Computed values

crystal  method  remark  E_f (q = 0, W-rich, μ_Si = μ(diamond-structure Si)) [eV]  E_f (q = 0, Se-rich, μ_Si = μ(diamond-structure Si)) [eV]
Si on Se's site in free-standing monolayer 2H-WSe2  rev-vdW-DF2  a lower bound, as the guest's own compounds aren't counted; not checked against measurements  2.17  2.91